At the WC level, a Pb-on-Li substitution in lithium manganese borate [P-6] (1-in-6 replacement) (remark: not the ground state) shows a total spin magnetic moment of the cell of 29 μ_B and a highest spin moment of any atom of 4.489 μ_B.
According to PET-OMat-S (machine-learned potential), a neutral Si vacancy (next to 2 Ge, 4 Mo, 4 Ru and 4 Si) in Mo2Ru3Si3Ge2 [P2/m] (pure-element reservoirs, 30-atom supercell) has a formation energy E_f of 1.87 eV.
At the PBEsol+D3(BJ) level, a Cu-on-Ge substitution in germanium(IV) sulfide [P42/nmc] (1-in-8 replacement) (remark: doubtful) shows a total spin magnetic moment of the cell of 0.001 μ_B and a highest spin moment of any atom of 0.000 μ_B.
According to HSE06, the (110) surface of LaNb2O6 [C2/m] (11.0 Å film) has a vacuum work function of 2.99 eV.
According to r2SCAN, the (010) surface of NpPt [Cmcm] (d_slab = 10.3 Å) (remark: doubtful: it includes the strain energy of another functional's geometry) has a surface energy per unit area of 0.78 J/m^2.
According to LDA, KInS [Cmcm] (remark: doubtful: it includes the strain energy of another functional's geometry) has a ΔE_f of -0.84 eV/atom.
According to r2SCAN, a K-on-Ca substitution in ilmenite-type calcium tin oxide (1-in-6 replacement) has a lattice parameter along the a axis of 5.518 angstrom, a cell parameter along the c axis of 15.60 angstrom, an average distance from the dopant site to its 6 nearest neighbors of 2.633 angstrom and a relative change in volume per atom of 2.562 %.
At the WC level, LuSbO4 [P4/nbm] shows a ΔE_f of -2.34 eV/atom.
According to PBEsol, the (100) surface of Ga2PAs [Pca21] (d_slab = 10.2 Å) has an ionisation energy of 4.93 eV.
At the HSE06 level, Pb5S2SeTe2 [Imm2] shows an average volume per atom of 30.3 Å^3/atom.
According to MS-B86bl, the (10-10) surface of Ag2CrO2 [P-3m1] (d_slab = 7.6 Å) has a vacuum work function of 4.41 eV.
According to HSE12s, HfZrCN [P4mm] has a density of states within about 0.4 eV of the Fermi energy of 0.196 states/eV per atom.
According to r2SCAN, C4N2H12Br [P21/c] has a bulk modulus K of 11 GPa.
At the PET-OMat-S (machine-learned potential) level, a Pd-on-Ta substitution in Ba2LaTaO6 [R-3] (1-in-4 replacement) shows a ΔE_sub of 9.42 eV.
According to HSE06, the (100) surface of Cs2PdTe2 [Immm] (d_slab = 8.1 Å) has an EA of 2.11 eV.
At the HSE03 level, the (110) surface of Ti2WRh [P4/mmm] (d_slab = 4.4 Å) shows a vacuum work function of 4.13 eV.
At the r2SCAN level, Sn substituting for Bi in Fr2AgBiI6 [Fm-3m] (1 in 4) shows a lattice parameter along the a axis of 12.12 angstrom, an average distance from the dopant site to its 6 nearest neighbors of 3.062 angstrom and a relative change in volume per atom of -1.223 %.
According to HSE12s, a film, in (11-20) orientation, of LaFe2Si (film thickness ~8 Å, plane indexed on the ordered lattice, Os replacing the outermost Fe atoms) (remark: doubtful) has a vacuum work function of 3.51 eV.
At the r2SCAN+rVV10 level, a neutral H interstitial in Ba2Mn2As2O [C2/m] (28-atom cell) shows a total spin magnetic moment of the cell of 1 μ_B and a highest spin moment of any atom of 3.816 μ_B.
At the PET-OMat-S (machine-learned potential) level, a Te-on-Se substitution in BeZn3Se4 [P-43m] (1-in-16 replacement) shows a ΔE_sub of 0.71 eV.
According to r2SCAN, the (110) surface of Sc4PdAg3 [P4/mmm] (d_slab = 11.8 Å) has a vacuum work function of 3.56 eV.
According to r2SCAN, the (100) surface of Sn5As4P [I4/mmm] (6.0 Å film) (remark: doubtful: the cell's symmetry or starting geometry may have kept it from a lower structure) has a surface energy per unit area of 0.63 J/m^2.
At the PBEsol level, Mo3IrPtAl3 [P3] shows a calculated VBM–CBM gap of 0.00 eV.
According to HISS, In2Ga3P4Sb [P1] has a calculated largest gap near E_F of 0.725 eV and a calculated occupied-unoccupied gap of 0.725 eV.